First-principles data

Crystal & Symmetry & experiment & Theory & Result \\
\hline
hexagonal Pt$_5$La$_3$ & P-62m, hexagonal & - & r²SCAN & density 12.84 g/cm³; energy above competing phases -12 meV/atom; cohesive energy 6.23 eV/atom; states at Fermi level 0.43 per eV per atom \\
rhombohedral In$_3$Se$_4$ & R-3m, rhombohedral & - & r2SCAN+rVV10 & density 6.22 g/cm³; energy above competing phases 11 meV/atom; cohesive energy 3.34 eV/atom; states at Fermi level 0.14 per eV per atom \\
monoclinic Rb$_4$BiScI$_{10}$O$_{30}$ & C2, monoclinic & - & r²SCAN & density 4.98 g/cm³; energy above competing phases 18 meV/atom; cohesive energy 3.19 eV/atom \\
monoclinic VNiO$_4$ & C2/m, monoclinic & - & r2SCAN+U & density 4.32 g/cm³; energy above competing phases 125 meV/atom; states at Fermi level 0.17 per eV per atom \\
Mo3S4 & R-3 & density 5.2 g/cm³ (X-ray density from lattice parameters) & r²SCAN & density 5.11 g/cm³; energy above competing phases 51 meV/atom; cohesive energy 4.89 eV/atom; states at Fermi level 0.58 per eV per atom \\
SrRh4Zn8 & I4/mmm & - & r²SCAN & density 8.29 g/cm³; energy above competing phases 31 meV/atom; cohesive energy 3.12 eV/atom; states at Fermi level 0.34 per eV per atom \\
ZnB2C8N8 (zinc tetracyanoborate) & #164 & - & r2SCAN+rVV10 & density 1.73 g/cm³; energy above competing phases 556 meV/atom; cohesive energy 5.80 eV/atom \\
orthorhombic Ga$_4$Au$_4$Sr$_3$ & Immm, orthorhombic & - & r²SCAN & density 8.47 g/cm³; energy above competing phases 8 meV/atom; cohesive energy 3.45 eV/atom; states at Fermi level 0.51 per eV per atom \\
orthorhombic Al$_2$InN$_3$ & Cmc2$_1$, orthorhombic & - & r²SCAN & density 4.92 g/cm³; energy above competing phases 8 meV/atom; cohesive energy 5.10 eV/atom \\
rhombohedral Hf$_7$Ca$_2$O$_{16}$ & R-3, rhombohedral & density 8.346 g/cm³ (powder) & r²SCAN & density 8.64 g/cm³; energy above competing phases 3 meV/atom; cohesive energy 7.51 eV/atom \\
orthorhombic BeIrZr & Pmma, orthorhombic & - & r²SCAN & density 11.20 g/cm³; energy above competing phases 35 meV/atom; cohesive energy 6.34 eV/atom; states at Fermi level 0.49 per eV per atom \\
Mn2As & P4/nmm & - & r²SCAN & density 6.52 g/cm³; energy above competing phases -2 meV/atom; cohesive energy 3.47 eV/atom; states at Fermi level 0.42 per eV per atom \\
NaVO2F2 & P21 & - & r²SCAN & density 3.16 g/cm³; energy above competing phases -26 meV/atom; cohesive energy 5.00 eV/atom \\
monoclinic TbSe$_2$ & P2$_1$/c, monoclinic & - & r²SCAN & density 7.53 g/cm³; energy above competing phases 13 meV/atom \\
tetragonal InAgMg$_{14}$ & P4/mmm, tetragonal & - & r²SCAN & density 2.67 g/cm³; energy above competing phases 34 meV/atom; cohesive energy 1.85 eV/atom; states at Fermi level 0.36 per eV per atom \\
IrPt8Ga7Sn8 & F-43m & - & r²SCAN & density 11.10 g/cm³; energy above competing phases 90 meV/atom; cohesive energy 4.58 eV/atom; states at Fermi level 0.42 per eV per atom \\
tetragonal SnCu$_2$Lu$_2$ & P4/mbm, tetragonal & - & r²SCAN & density 10.10 g/cm³; energy above competing phases 18 meV/atom; cohesive energy 4.42 eV/atom; states at Fermi level 0.48 per eV per atom \\
rhombohedral Pb$_2$SeS & R-3m, rhombohedral & - & r2SCAN+rVV10 & density 7.91 g/cm³; energy above competing phases 4 meV/atom; cohesive energy 3.66 eV/atom \\
B19′ CuZr martensite & - & CuZr (amorphous, metallic glass): density 7.33 g/cm³ & r²SCAN & density 7.37 g/cm³; energy above competing phases 30 meV/atom; cohesive energy 4.93 eV/atom; states at Fermi level 0.84 per eV per atom \\
Sr3NbO6 & P21/c & - & r²SCAN & density 4.92 g/cm³; energy above competing phases 93 meV/atom; cohesive energy 5.80 eV/atom; states at Fermi level 0.31 per eV per atom \\
monoclinic Ni$_3$HfSi$_2$ & C2/m, monoclinic & - & r²SCAN & density 8.87 g/cm³; energy above competing phases 14 meV/atom; cohesive energy 5.67 eV/atom; states at Fermi level 0.46 per eV per atom \\
cubic IrNiSi & F-43m, cubic & - & r²SCAN & density 11.49 g/cm³; energy above competing phases -16 meV/atom; states at Fermi level 0.39 per eV per atom \\
hexagonal Hf$_2$YN$_3$ & P6$_3$mc, hexagonal & - & r²SCAN & density 10.85 g/cm³; energy above competing phases 24 meV/atom; cohesive energy 7.14 eV/atom; states at Fermi level 0.13 per eV per atom \\
tetragonal CuKTe & P4/nmm, tetragonal & - & r2SCAN+rVV10 & density 4.82 g/cm³; energy above competing phases 71 meV/atom; cohesive energy 3.14 eV/atom \\